Computed values

When trigonal Mg<sub>2</sub>Ga<sub>2</sub>SeS<sub>4</sub> [No. 164] (at 300 K) is calculated with r2SCAN+rVV10, the median mean free path of heat-carrying phonons is 44 nm, the v<sub>median</sub> of heat-carrying phonons is 2.6 km/s and the median relaxation time τ of the heat carriers is 16 ps.